DFT results

We ran DFT (r2SCAN) on silver aluminum telluride (space group P4_12_12, tetragonal) and found that its E_f is -0.38 eV per atom.

When RbAu2Br7 (space group C2/c, monoclinic) is calculated with r²SCAN+rVV10, the E_f is -0.55 eV per atom.